| formula | case | functional | remark | result |
|---|---|---|---|---|
| amorphous In2O3 | O atom (bonded to 4 In; 3.93 Å from the defect) at interstitial H (charge +1; as a hydroxyl; nearest metals In at 2.6 Å, In at 2.7 Å, In at 3.1 Å, In at 3.3 Å and In at 3.4 Å) | DFT (r2SCAN) | such values missed their lab check; a learned potential made the glass; includes a lasting rearrangement of the glass | C_Q (e²qQ/h) of ¹⁷O -1.82 MHz; asymmetry parameter η of the electric field gradient tensor 0.69 |
| amorphous In-Ga-Zn-O (In:Ga:Zn = 2:3:1) | O atom (bonded to 1 In, 1 Ga and 1 Zn; 2.75 Å from the defect) at an O vacancy with one H 2.5 Å away (charge -1; as H on metal; the missing O was bonded to 2 In, 1 Ga and 1 Zn; the metals nearest to the vacant site are In at 1.6 Å, Ga at 1.7 Å, Zn at 2.3 Å, In at 2.6 Å and In at 3.5 Å) | HSE06 on r2SCAN geometries | such values missed their lab check; a learned potential made the glass; metals trap two of the electrons, and in HSE06 such forms are almost never as stable as charge +1 | C_Q (e²qQ/h) of ¹⁷O 5.27 MHz |
| amorphous In-Zn oxide (In:Zn = 1:2) | O atom (bonded to 1 In and 3 Zn; 1.68 Å from the defect) at an O vacancy holding two H (charge +2; as one H on metal and a hydroxyl; the missing O was bonded to 1 In and 3 Zn; nearest metals Zn at 1.9 Å, Zn at 2.0 Å, In at 2.2 Å, Zn at 2.2 Å and Zn at 2.8 Å) | DFT (r2SCAN) | such values missed their lab check; a learned potential made the glass | C_Q (e²qQ/h) of ¹⁷O -1.80 MHz; asymmetry parameter η of the electric field gradient tensor 0.59 |
| amorphous In-Ga-O with In:Ga = 1:2 | O atom (bonded to 2 In and 1 Ga at 1.91 to 2.15 Å) (the higher in coupling of 2 such), defect-free, melt-quenched sample 3 | LAK on r2SCAN geometries | such values missed their lab check; a learned potential made the glass | C_Q (e²qQ/h) of ¹⁷O 4.42 MHz |